First-principles data

crystal & space group & system & method & DOS near E_F (about ±0.2 eV) [states/eV per atom] \\
\hline
Zr3CuAl3Si2 & P-62m & (10-10) surface, 11.6 Å film & TASK & 0.445 \\
Pd₈AuIn₂ & C2/m & (001) surface, film thickness 12.1 Å & HSE06 hybrid DFT & 0.355 \\